- tetragonal Cu₂TlGaS₄ in I4̄, #82: LDA E_form -0.5 eV per atom
- tetragonal Ta₂W₂Ti in I4mm, #107: EAM (force field) GH 89.40 GPa, Young's modulus (Voigt–Reuss–Hill average) 234.5 GPa, elastic stiffness c11 298.8 GPa, elastic stiffness c12 165.7 GPa, elastic stiffness c13 164.6 GPa, elastic stiffness c33 278.5 GPa
- tetragonal SrLi₂PtPb in I4mm, #107: HSE06 (remark: without LO-TO splitting) highest optical phonon frequency at Γ 352 1/cm
- rhombohedral In₂Ga₃NAs₄ in R3m, #160, (0001) plane strained biaxially by +2%: r2SCAN mean atomic volume 23 Å³ per atom
- cubic In₃TaS₄ in I4̄3m, #217: PBEsol B0 26 GPa
- chalcopyrite-type CuPN₂: PET-OMat-S (machine-learned potential) mean atomic volume 10 Å³ per atom
- rhombohedral InAl₄AsSb₄ in R3m, #160: PBEsol GH 27.42 GPa, Young's modulus (Voigt–Reuss–Hill average) 70.22 GPa, elastic stiffness c11 93.32 GPa, elastic stiffness c12 35.39 GPa, elastic stiffness c13 29.67 GPa, elastic stiffness c33 103.8 GPa
- Rb2ZnCl4 in I4/mmm: r2SCAN (remark: doubtful: two programs disagree under PBEsol) total (electronic + ionic) dielectric constant 12
- trigonal Pd₂In₃ in P3̄m1, #164, (0001) plane strained biaxially by -0.8%: HSE03 mean density of states in a window of roughly ±0.2 eV centred on EF 0.246 states/eV per atom
- tetragonal ZnHfN₂ in I4₁/amd, #141: PBEsol E_form -1.1 eV per atom
- tetragonal LaCuOS in P4/nmm, #129: PBEsol elastic stiffness c33 119.1 GPa, elastic stiffness c44 42.86 GPa, Poisson's ratio νH in the Hill approximation 0.289, polycrystalline longitudinal elastic wave velocity vl 4.941 km/s, transverse elastic wave velocity in the polycrystal 2.693 km/s, ΘD (elastic) 353.2 K
- rhombohedral NaAg₂BiCl₆ in R3, #146: PET-OMat-S (machine-learned potential) mean atomic volume 27 Å³ per atom
- monoclinic SnAu₂Sb in Pm, #6: SevenNet-0 (machine-learned potential) E_form -0.1 eV per atom
- tetragonal AgRu₇ in P4/mmm, #123: r2SCAN+SOC mean atomic volume 14 Å³ per atom
- orthorhombic CoBiS in Pmn2₁, #31, (010) plane strained biaxially by +0.75%: HSE06 mean atomic volume 18 Å³ per atom
- cubic MgCuPtAl in F4̄3m, #216: OFR2 mean atomic volume 14 Å³ per atom